Simulation summary

According to VASP (PBEsol, Makov-Payne), neighboring N–Ga pair in Y2O3 with N in fourfold coordination at Δμ(O) = −3 eV has a defect relaxation energy for the first captured electron of 1.27 eV, an E_opt of the first trapped electron of 1.17 eV and a U parameter of the defect centre of -0.287 eV.